DFT results

| compound | case | theory | remark | min E_seg vs. substitutional solute in bulk RuAl (E_seg < 0: segregation favored) [eV] |
|---|---|---|---|---|
| substitutional Cu on the Ru sublattice at the Σ9 (221)/[1-10] STGB in CsCl-type RuAl | one solute per 0.80 nm² of boundary area | r2SCAN | not checked against measurements | -0.18 |